With DFT-r2SCAN, we obtain for the (100) surface of BaCuSF [P4/nmm] (4.0 Å film) an E_vac − E_CBM of 2.26 eV.